First-principles data

Compound & Space group & System & Functional & Remark & Result & experiment \\
\hline
GdCoSn & Pnma, No. 62 & - & PBE+U & - & atomic volume 21 Å^3/atom & - \\
InGaAlN$_{3}$ & Cm, No. 8 & - & PBE0@PBE & - & theoretical smallest direct gap 3.114 eV & - \\
L12 Pt3Fe & Pm-3m & - & PW91 & not the ground state & net spin moment 1.0 Bohr magnetons per atom & Pt3Fe (disordered, Fm-3m): saturation moment per atom 1 μB (disordered by plastic deformation, 24.9 at.% Fe) \\
As4P3Br3 & - & sheet, +2.4% uniaxial strain along a shortest lattice vector, other dimensions held & DFT (PBEsol) & doubtful & E$_{vac}$ − E$_{CBM}$ 4.7 eV & - \\
InGaPSb & Pmm2 & -2.4% biaxial strain in the (001) plane & CHGNet 0.3.0 (machine-learned potential) & doubtful: it relaxed to a cell whose proportions differ from the given one's by over 8% & atomic volume 27 Å^3/atom & - \\
Zr2CSn MAX phase & P63/mmc & -1.5% biaxial strain in the (0001) plane & SevenNet-0 (machine-learned potential) & - & strain energy per atom 4.083 meV per atom; mean in-plane stress σ$_{∥}$ (positive = tensile) -2.464 GPa & - \\
WMo$_{3}$N$_{4}$ & P$\bar{3}$m1, No. 164 & - & SCAN & doubtful: it includes the strain energy of another functional's geometry & enthalpy of formation -0.4 eV/atom & - \\
B$_{4}$NPAs$_{2}$ & Pmm2, No. 25 & - & PBE+D3(BJ) & - & lattice parameter b 6.905 angstrom; theoretical density 3.351 g/cm^3; mean distance to the closest neighbouring atom 1.727 angstrom & - \\
hcp yttrium & P6$_{3}$/mmc, No. 194 & +2.4% biaxial strain parallel to (0001) & MEAM (force field) & - & lowest zone-centre optic mode frequency (negative when imaginary) 100.2 cm^-1 & - \\
rock-salt gallium nitride & - & - & DFT (PBEsol) & - & G$_{VRH}$ 153.5 GPa; isotropic Young's modulus in the Voigt–Reuss–Hill (VRH) scheme 377.2 GPa; C$_{11}$ 354.9 GPa; C$_{12}$ 170.0 GPa; C$_{44}$ 215.6 GPa & GaN (P63mc): shear modulus 120 GPa (isotropic average), Young's modulus 294 GPa \\
TiV$_{2}$NbO$_{8}$ & Pm, No. 6 & - & HSE06 hybrid DFT & - & theoretical band gap 0.0 eV & - \\
CaPbSn2O6 & Amm2 & - & SevenNet-l3i5 (machine-learned potential) & - & atomic volume 14 Å^3/atom & - \\
AuIn & Cmmm & at 4.5 GPa & PW91 & - & near-Fermi-level density of states (DOS, window half-width ≈ 0.2 eV) 0.261 states/eV per atom; mean Fermi velocity ⟨v$_{F}$⟩ 13.16 10⁵ m/s & - \\
PtAl & Pm$\bar{3}$m, No. 221 & lattice parameters set to NiAl values & optB88-vdW & - & incompressibility 413 GPa & - \\
BaSr$_{2}$Sn$_{3}$O$_{6}$ & C2, No. 5 & -3.6% biaxial strain parallel to (001) & HSE03 & - & theoretical smallest direct gap 0.576 eV & - \\
CrTiCN & R3m & -1% biaxial strain in the (0001) plane & DFT (PBEsol) & - & atomic volume 9 Å^3/atom & - \\